Calculated properties

Calculations on CdZnO$_2$ in P2, #3 with hybrid DFT (HSE06) yield a calculated max. energy gap near E$_F$ of 1.447 eV and a calculated HOMO-LUMO gap of 1.447 eV.
Calculations on S at the O position in FrHO in Cmc2$_1$, #36 (x_S = 8.33%) with RS-DDH yield a calculated max. energy gap near E$_F$ of 4.246 eV and a calculated HOMO-LUMO gap of 4.246 eV.